Calculated properties

r2SCAN+D3(BJ)-ATM gives WCs2O2F4 (C2/m) a heat of formation of -2.79 eV atom⁻¹.

vdW-DF-cx gives Zn3HgSnS3Te2 (Cm) (remark: doubtful: it includes the strain energy of another functional's geometry) a heat of formation of -0.40 eV atom⁻¹.